Calculated properties

At the r²SCAN+rVV10 level, Ag$_{2}$GeMgTe$_{4}$ [I$\bar{4}$2m, tetragonal] shows an rms vibrational amplitude of silver along a single axis at T = 0 K of 0.055 angstrom, an rms vibrational amplitude of magnesium along a single axis at T = 0 K of 0.066 angstrom, an rms vibrational amplitude of germanium along a single axis at T = 0 K of 0.045 angstrom and an rms vibrational amplitude of tellurium along a single axis at T = 0 K of 0.044 angstrom.
According to r2SCAN, Sr4AlTaO8 [Cmmm] has an rms vibrational amplitude of strontium along a single axis at T = 0 K of 0.039 angstrom, an rms vibrational amplitude of aluminum along a single axis at T = 0 K of 0.043 angstrom, an rms vibrational amplitude of tantalum along a single axis at T = 0 K of 0.026 angstrom and an rms vibrational amplitude of oxygen along a single axis at T = 0 K of 0.057 angstrom.